orthorhombic Cs3AcO3 in Imma
functional: r²SCAN+rVV10
nearest neighbours (Ac–O): 2.37 Å
nearest neighbours (Cs–O): 2.85 Å

monoclinic SrAuScSe3 in C2/m
functional: r2SCAN
nearest neighbours (Au–Se): 2.56 Å
nearest neighbours (Sc–Se): 2.72 Å
nearest neighbours (Sr–Se): 3.04 Å